Calculated properties

With r2SCAN+rVV10, we obtain for monolayer MoSSe (S side down) on NiSi2(110) a unrelaxed work of separation of 0.378 J/m², a spacing of 3.17 Å, a work function of the contact of 5.03 eV and a change of vacuum level on adding the sheet of -0.688 eV.
Calculations on a Ni(100) contact to MoTe2 monolayer with r2SCAN+rVV10 yield a unrelaxed work of separation of 1.55 J/m², a spacing of 2.29 Å, a work function of the contact of 5.05 eV and a change of vacuum level on adding the sheet of -0.740 eV.
Calculations on a Pt(100) contact to ZrSe3 monolayer with r2SCAN+rVV10 (remark: the sheet didn't stay whole) yield a unrelaxed work of separation of 2.09 J/m², a spacing of 2.26 Å, a work function of the contact of 5.81 eV and a change of vacuum level on adding the sheet of -0.902 eV.
With r2SCAN+rVV10, we obtain for an As(0001) contact to MoTe2 monolayer a unrelaxed work of separation of 0.274 J/m², a spacing of 3.61 Å, a work function of the contact of 4.28 eV and a change of vacuum level on adding the sheet of -0.111 eV.
With r2SCAN+rVV10, we obtain for a ZrSiSe contact to InSe monolayer a unrelaxed work of separation of 0.283 J/m², a spacing of 3.24 Å, a work function of the contact of 4.87 eV and a change of vacuum level on adding the sheet of 0.0155 eV.
With r2SCAN+rVV10, we obtain for a Ca2N contact to MoSe2 monolayer a unrelaxed work of separation of 1.50 J/m², a spacing of 2.66 Å, a work function of the contact of 3.58 eV and a change of vacuum level on adding the sheet of 0.849 eV.
With r2SCAN+rVV10, we obtain for a Sb(0001) contact to Bi2Te3 monolayer a unrelaxed work of separation of 0.406 J/m², a spacing of 2.56 Å, a work function of the contact of 4.39 eV and a change of vacuum level on adding the sheet of -0.0129 eV.
Calculations on a ZrN(100) contact to ZrNCl monolayer with r2SCAN+rVV10 yield a unrelaxed work of separation of 1.34 J/m², a spacing of 2.77 Å, a work function of the contact of 2.14 eV and a change of vacuum level on adding the sheet of 2.36 eV.
Calculations on a TaS2 contact to arsenene monolayer with r2SCAN+rVV10 yield a unrelaxed work of separation of 0.281 J/m², a spacing of 3.29 Å, a work function of the contact of 6.11 eV and a change of vacuum level on adding the sheet of -0.600 eV.
With r2SCAN+rVV10, we obtain for a VN(100) contact to ZrSe2 monolayer a unrelaxed work of separation of 0.703 J/m², a spacing of 2.90 Å, a work function of the contact of 3.80 eV and a change of vacuum level on adding the sheet of 1.30 eV.
With r2SCAN+rVV10, we obtain for a Mo(111) contact to α-In2Se3 monolayer (tetrahedral In down) (remark: the sheet didn't stay whole) a unrelaxed work of separation of 4.87 J/m², a spacing of 1.34 Å, a work function of the contact of 4.14 eV and a change of vacuum level on adding the sheet of 1.30 eV.
Calculations on monolayer MoTe2 on NiSi2(110) with r2SCAN+rVV10 yield a unrelaxed work of separation of 0.397 J/m², a spacing of 3.41 Å, a work function of the contact of 4.84 eV and a change of vacuum level on adding the sheet of -0.332 eV.
With r2SCAN+rVV10, we obtain for an AuIn2(111) contact to SnSe monolayer a unrelaxed work of separation of 0.672 J/m², a spacing of 2.64 Å, a work function of the contact of 4.21 eV and a change of vacuum level on adding the sheet of -0.134 eV.
With r2SCAN+rVV10, we obtain for an AuIn2(111) contact to SnS2 monolayer a unrelaxed work of separation of 0.643 J/m², a spacing of 2.38 Å, a work function of the contact of 4.23 eV and a change of vacuum level on adding the sheet of 0.913 eV.
With r2SCAN+rVV10, we obtain for a TiSe2 contact to GeSe monolayer a unrelaxed work of separation of 0.334 J/m², a spacing of 3.28 Å, a work function of the contact of 5.51 eV and a change of vacuum level on adding the sheet of -0.431 eV.
Calculations on a Nb2CS2 contact to GeSe monolayer with r2SCAN+rVV10 yield a unrelaxed work of separation of 0.399 J/m², a spacing of 3.10 Å, a work function of the contact of 5.80 eV and a change of vacuum level on adding the sheet of -0.663 eV.
Calculations on a 1T-TaSe2 contact to SnSe monolayer with r2SCAN+rVV10 yield a unrelaxed work of separation of 0.385 J/m², a spacing of 3.13 Å and a work function of the contact of 4.84 eV.
Calculations on monolayer WSi2N4 on ZrSiSe with r2SCAN+rVV10 yield a unrelaxed work of separation of 0.306 J/m², a spacing of 3.34 Å, a work function of the contact of 4.90 eV and a change of vacuum level on adding the sheet of -0.0845 eV.
Calculations on a graphite contact to WSSe monolayer (S side down) with r2SCAN+rVV10 yield a unrelaxed work of separation of 0.329 J/m², a spacing of 3.44 Å, a work function of the contact of 4.31 eV and a change of vacuum level on adding the sheet of -0.511 eV.
Calculations on a TiC(100) contact to WSSe monolayer (Se side down) with r2SCAN+rVV10 yield a unrelaxed work of separation of 0.424 J/m², a spacing of 3.28 Å, a work function of the contact of 4.68 eV and a change of vacuum level on adding the sheet of 0.527 eV.
With r2SCAN+rVV10, we obtain for a Ti(0001) contact to WSe2 monolayer a unrelaxed work of separation of 1.49 J/m², a spacing of 2.39 Å, a work function of the contact of 4.66 eV and a change of vacuum level on adding the sheet of -0.455 eV.
Calculations on a Sb(0001) contact to MoTe2 monolayer with r2SCAN+rVV10 yield a unrelaxed work of separation of 0.263 J/m², a spacing of 3.65 Å, a work function of the contact of 4.14 eV and a change of vacuum level on adding the sheet of -0.0880 eV.
With r2SCAN+rVV10, we obtain for a Pt(111) contact to MoTe2 monolayer a unrelaxed work of separation of 1.45 J/m², a spacing of 2.50 Å, a work function of the contact of 5.84 eV and a change of vacuum level on adding the sheet of -1.36 eV.
With r2SCAN+rVV10, we obtain for a Nb2CS2 contact to InSe monolayer a unrelaxed work of separation of 0.257 J/m², a spacing of 3.31 Å, a work function of the contact of 5.88 eV and a change of vacuum level on adding the sheet of -0.243 eV.